Computed values

Task: estimate the r2SCAN meta-GGA result for a 2D sheet of SnPtSSe3.
Answer: ΔE_mix vs. isostructural 2D Pt2SSe3 and 2D Sn2SSe3 -5.348 meV per atom

Q: What does TPSS give for a sheet of SnPt3S2Se6 (remark: doubtful: it includes the strain energy of another functional's geometry)?
A: The ΔE_mix vs. isostructural 2D Pt2SSe3 and 2D Sn2SSe3 is -8.119 meV per atom.